Simulation summary

Calculations on InGaAl2O6 (R3) with MACE-MPA-0 (machine-learned potential) yield a cell volume per atom of 10 Å3/atom.
Calculations on Hf$_{4}$CN$_{3}$ (Cmmm) ((001) in-plane biaxial strain of -1%) with PET-MAD-S 1.6 (machine-learned potential) yield a cell volume per atom of 12 Å3/atom.